Computed values

Formula  Case  Functional  Remark  Activation barrier from the separately adsorbed reactants [eV]
the reaction Mo(C6H6)2* + O* → Mo(cyclo[CCHCHCHCHCH])(C6H6)* + OH* on Mo(321)  -  r2SCAN+rVV10//rev-vdW-DF2  the same calculation in rev-vdW-DF2 missed its lab check; an adsorbate's ring lies on the surface, and has nearly left its metal; the barrier may be far too high, as the path may not begin at the reactant's lowest pose  1.55
reaction Ir(C2H4)2(Cp)* + O* → Ir(cyclo[CCHCHCHCH])(C2H4)2* + OH* on Ir(100)  -  rev-vdW-DF2  this method missed its lab check; a lower minimum lies just before the saddle; DFT didn't follow the whole path  0.20
elementary step CHCHCHCCHCH* + O* → CHCHCCHCHC* + OH* on Rh(100)  -  r2SCAN+rVV10//rev-vdW-DF2  the same calculation in rev-vdW-DF2 missed its lab check  0.73
RuCl2(CO)3* + H* → RuCl(CO)3* + HCl* over Ru(0001) at an H precoverage of 9.8 per nm²  slab cell with a surface area of 1.02 nm²  optB88-vdW//rev-vdW-DF2  the same calculation in rev-vdW-DF2 missed its lab check on clean surfaces' barriers; the barrier may be too high, as the path starts above the reactants' lowest state; the barrier may be too low, as DFT didn't follow the whole path; DFT didn't follow the whole path  1.40